Calculated properties

cubic PdTe₂ in Pa3̄, cubic | DFT-r2SCAN | centre of the filled Pd d states: -3.60 eV